[MACE-MPA-0+D3(BJ) (machine-learned potential)] Al4P2AsSb [R3m]: ΔE_f = -0.4 eV/atom
[GGA-PBE] Ca2PH [P3m1]: ΔE_f = -0.8 eV/atom